## AgCu2TeO6 in C2/c
r²SCAN+U results
Ag spin moment magnitude (with SOC): 0.39 μB
Cu spin moment magnitude (with SOC): 0.69 μB